When the O atom (of those within 4 Å) whose 1s level changes most at an O vacancy (charge +2) in gallium zinc oxide (amorphous, 5 Ga per 1 Zn) is calculated with r²SCAN ΔSCF (remark: not checked against measurements; a learned potential made the glass; without the cell's charged background, about 0.2 eV higher per unit of positive charge; some sites include a lasting rearrangement of the glass), the average O 1s binding energy shift of 7 sites with respect to the O average in the defect-free film is 0.65 eV, the O 1s BE shift vs. the defect-free film's O mean (lowest of 7 sites) is -0.23 eV and the highest of 7 site-resolved oxygen 1s binding-energy shifts, with the oxygen mean in the defect-free film taken as zero is 1.64 eV. When an O atom (bonded to 3 Al at 1.72 to 1.82 Å; 2.4 Å from the defect's centre; 3.5 Å into the amorphous Al2O3 from the electrode's outer plane) at an O vacancy (3.9 Å into the amorphous Al2O3 from the electrode's outer plane) in a stack of Mo(110)/a-Al2O3/Mo(110) (+6.2 O/nm²) is calculated with PBEsol ΔSCF on r²SCAN geometries (remark: atoms' shifts narrowly missed their lab check; one small model of the interface; the stack has a lower, rebuilt form; includes a wider rearrangement of the stack; the shift's zero is unsure by a few tenths of an eV), the ΔBE(O 1s) vs. the defect-free a-Al2O3 average at 3–5.5 Å from the metal is 0.67 eV, the O 1s core-level shift in the initial-state approximation, referenced to the average over sites 3–5.5 Å from the metal in defect-free a-Al2O3 is 0.58 eV and the final-state relaxation contribution to the O 1s BE shift relative to the average for atoms 3 to 5.5 Å from the metal in pristine amorphous Al2O3 is 0.09 eV. We ran PBEsol ΔSCF on HSE06 geometries on an O atom (bonded to 1 Si at 1.64 Å and 2 Hf at 2.15 to 2.28 Å; 2.3 Å from the defect's centre; 1.2 Å into the amorphous HfO2 from the interface) at an O vacancy (charge +1; spin moment 1 μB; 2.7 Å into the amorphous HfO2 from the interface) in a stack of a-HfO2/a-SiO2 stack (remark: atoms' shifts narrowly missed their lab check; one small model of the interface; the mean of any spin-split line; includes a wider rearrangement of the stack) and found that its O 1s core-level shift with respect to the mean binding energy in the interior of a-HfO2 without the defect is 1.51 eV. When Si on Ga's site next to a vacancy of Zn in InGaZnO4 (space group P2/m) (Ga and Zn ordered in rows, charge -1, atom: O with 2 Ga at 1.83 to 1.96 Å and 1 Zn at 1.91 Å, 2.1 Å from the defect) is calculated with HSE06 ΔSCF on r²SCAN geometries (remark: such values missed their lab check), the O 1s core-level shift relative to the same site in the perfect crystal is -1.13 eV and the O 1s BE shift referenced to the mean over O sites in the pristine host is -1.06 eV.